{"formula": "Sc2V2AsP3O16", "sg": "Cm, monoclinic", "case": "ferromagnetic (001) sheets with alternating magnetization", "xc": "GGA-PBEsol", "total magnetic moment per atom [Bohr magnetons per atom]": 0.00}
{"formula": "Cd2Mn2SSe3", "sg": "P1", "case": "+2.4% uniaxial strain along [001]", "xc": "PBEsol+SOC", "total magnetic moment per atom [Bohr magnetons per atom]": 0.00}